Computed values

Ni2Pt7, slab model of the (11-20) surface, about 7 Å thick ({211} on the underlying cubic axes), with Pd for the outermost Pt
functional: DFT-HSE06
remark: doubtful
work function: 4.81 eV

AuCu3Pd (C2/c, monoclinic), (0 0 1) face, 8.7 Å film
functional: WC
work function: 5.00 eV

Ca3Si4Zn2 (C2/m, monoclinic), (0 1 0) face, 4.1 Å film
functional: DFT-PBEsol
work function: 3.75 eV

CTi3 (Immm, orthorhombic), (0 1 0) face, 12.5 Å film
functional: HISS
work function: 3.43 eV

La3RuIn (P63/mmc), (10-10) surface, 13.0 Å film
functional: DFT-PBEsol
work function: 2.98 eV

AsPdRh (P4/nmm, tetragonal), (1 0 0) face, 7.7 Å film
functional: HISS
work function: 4.73 eV

AsPd3Se (C2/m, monoclinic), (0 0 1) face, 19.2 Å film
functional: HSE03
work function: 4.92 eV

UVC2 (Pnma), (100) surface, 5.5 Å film
functional: PBEsol+SOC
work function: 3.60 eV

LaYAuZn (P4mm), (110) surface, 7.7 Å film
functional: DFT-PBEsol
work function: 3.30 eV

Mo3Nb2Ti (Cmm2, orthorhombic), (1 0 0) face, 9.5 Å film
functional: HSE03
work function: 3.67 eV

Hf5AlPb2, (101) film, about 7 Å thick, with Ge for the outermost Pb
functional: TM
work function: 3.73 eV

Se4VZr (P2/m, monoclinic), two-dimensional crystal, 2 layers
functional: rVV10+SOC
work function: 5.59 eV